Computed values

zinc blende BeSe (F-43m, #216), Cl_Se defect, 1-in-27 replacement
functional: optB86b-vdW
remark: doubtful: it includes the strain energy of another functional's geometry
ΔE_sub: 1.55 eV

NbW2MoSe8 (Pmm2, #25), Cl_Se defect (next to 2 Mo and 1 W), 1-in-16 replacement
functional: r2SCAN
remark: doubtful: it includes the strain energy of another functional's geometry
ΔE_sub: 0.45 eV

La3Al11 (C2/m), Sc substituting for La (site 2 of 2), 1 in 6
functional: PBEsol
ΔE_sub: 0.86 eV

CoNi2S4 (I41/amd, #141), Ag_Co defect, 1-in-4 replacement
functional: PET-OMat-S (machine-learned potential)
ΔE_sub: 1.14 eV

In2AsSb (P-4m2), Te substituting for As, 1 in 8
functional: PET-OMat-S (machine-learned potential)
ΔE_sub: -0.31 eV

LiBeIrCu (F-43m, #216), Ag_Cu defect, 1-in-8 replacement
functional: PET-OMAD-S (machine-learned potential)
ΔE_sub: 0.38 eV

Ti4Si3Ge (Fmmm), Al substituting for Ge, 1 in 4
functional: r2SCAN
ΔE_sub: -0.13 eV

CdZnSiO4 (I212121, #24), Sb_Si defect, 1-in-4 replacement
functional: PBE+D3
remark: doubtful: it includes the strain energy of another functional's geometry
ΔE_sub: 6.00 eV